Crystal  Symmetry  Case  Method  Remark  Result
hexagonal CsBrF₂  P6₃/mmc, no. 194  -  BLYP  doubtful: it relaxed to a cell whose proportions differ from the given one's by over 8%  CBM effective mass 1.28 m_e
trigonal BaIrRhO₆  P312, no. 149  +1% uniaxial strain along [0001]  HSE  -  atomic volume 15 Å³/atom
cubic BaSrNb₂O₆  Fm3̄m, no. 225  -  r²SCAN  doubtful: the cell and its end members may not have kept one structure  energy of mixing ΔE_mix (reference states: BaNbO₃ and SrNbO₃, both in space group Pm3̄m) 4.087 meV per atom
tetragonal ordered Cs₁.₅Rb₀.₅S  P4̄m2, no. 115  at 1 GPa  PBE0-1/3  -  computed Eg (direct) 4.226 eV